Calculated properties

| formula | symmetry | theory | V/N [Å3/atom] |
|---|---|---|---|
| Ga4 In5 Zn1 | C2/m | DFT (r2SCAN) | 22.2 |